LiNi$_{16}$IrO$_{18}$ (space group #8), (1 3 4) facet; r2SCAN+U (remark: with the H2O split); adsorption energy of H$_2$O at a cation site -1.30 eV; CO adsorption energy minus H$_2$O adsorption energy on a metal/metalloid cation -1.98 eV
Be15Al2Si15P32 (space group P-4), (101) surface; DFT-r2SCAN; surface energy per unit area 1.20 J/m^2
KCuIn$_2$S$_4$ (space group #121); r2SCAN+rVV10; B$_0$ 54 GPa
Rb4PbSnGe2 (space group I-4); r2SCAN+rVV10; ρ 4.49 g cm⁻³; cohesion energy 2.57 eV/atom
Sc$_2$Zr$_9$MoN$_{12}$ (space group #12); DFT-PBEsol; ρ 7.07 g cm⁻³; energy above the convex hull of competing phases 29 meV/atom; N(E$_F$) 0.32 per eV per atom
Cu$_3$Hg$_2$Be$_2$Ga$_3$Te$_{10}$ (space group #5), interstitial H atom; the study of a defect (r2SCAN+rVV10, against HSE06's band edges); defect formation enthalpy at mid-gap E$_F$ under the growth conditions most favourable to the defect 1.73 eV
Nb$_3$S$_4$ (space group #2), (0 1 1) facet; r2SCAN+rVV10; surface energy per unit area 0.66 J/m^2
ZnInGa$_2$As$_3$Te (space group #36), (1 1 0) facet, against: TiO2; r2SCAN+rVV10; semi-local DFT ionization potential (IP) 4.96 eV; semilocal electron affinity χ = E$_{vac}$ − E$_C$ 4.18 eV